Calculated properties

- RbTc2F11 (Ibam): r²SCAN net magnetic moment 0.00 μB per atom
- RbZnRuCl6 (P312): r2SCAN+rVV10 net magnetic moment 0.11 μB per atom
- LiTl2VCl6 (C2/m): r2SCAN+U+rVV10 net magnetic moment 0.00 μB per atom
- ZrCrFe (Amm2): r²SCAN net magnetic moment 0.28 μB per atom
- Ac4NiGa3O12 (I4/mmm): r2SCAN+U net magnetic moment 0.00 μB per atom
- BiNiPoO6 (P-31c): r2SCAN+U net magnetic moment 0.00 μB per atom
- Co3NbO8 (Cc): r2SCAN+U net magnetic moment 0.00 μB per atom
- Cs3Li2PuCl9 (P-3m1): r2SCAN+rVV10 net magnetic moment 0.27 μB per atom
- TiFePtGa (F-43m): r²SCAN net magnetic moment 0.00 μB per atom
- BaPb2MnBr8 (P2/m): r2SCAN+U+rVV10 net magnetic moment 0.00 μB per atom
- Hf3VTe8 (R-3m): r2SCAN+rVV10 net magnetic moment 0.15 μB per atom
- Mg3CoBr8 (R-3m): r2SCAN+U+rVV10 net magnetic moment 0.00 μB per atom
- K2UZr2S6 (C2/m): r2SCAN+rVV10 net magnetic moment 0.00 μB per atom
- LiTcBr6 (C2/m): r2SCAN+rVV10 net magnetic moment 0.25 μB per atom
- Mn2FeAs2 (Ibam): r²SCAN net magnetic moment 1.20 μB per atom
- TaCrAlC (P63mc): r²SCAN net magnetic moment 0.00 μB per atom
- TlCrTiCl6 (C2/c): r2SCAN+U+rVV10 net magnetic moment 0.56 μB per atom
- RbSr3Cu4Cl12 (R32): r2SCAN+U+rVV10 net magnetic moment 0.05 μB per atom
- LiCoPaO4 (Imma): r2SCAN+U net magnetic moment 0.00 μB per atom
- Ni3Rh4 (Cm): r²SCAN net magnetic moment 0.64 μB per atom
- Sc3Fe4Ge2Si2 (Immm): r²SCAN net magnetic moment 0.00 μB per atom
- C20H20Cl2CoN4O10 (P-1): r2SCAN+rVV10 net magnetic moment 0.05 μB per atom
- Y5Tc2O12 (C2/m): r²SCAN net magnetic moment 0.00 μB per atom
- KCuAuBr6 (P1): r2SCAN+U+rVV10 net magnetic moment 0.00 μB per atom
- Li2Cu5Si4O14 (P-1): r²SCAN net magnetic moment 0.00 μB per atom
- RbNp2S4 (P2/m): r2SCAN+rVV10 net magnetic moment 1.00 μB per atom
- Cs4FeSbCl12 (P4/mmm): r2SCAN+U+rVV10 net magnetic moment 0.00 μB per atom
- GdIrGe (Pnma): r²SCAN net magnetic moment 0.00 μB per atom
- CuZrF6·4H2O (P21/c): r2SCAN+rVV10 net magnetic moment 0.05 μB per atom
- RbIrH2Cl8 (P-1): r2SCAN+rVV10 net magnetic moment 0.00 μB per atom
- NiPd6Pt2 (C2/m): r²SCAN net magnetic moment 0.40 μB per atom
- Sr4Al3Si (Pmm2): r²SCAN net magnetic moment 0.06 μB per atom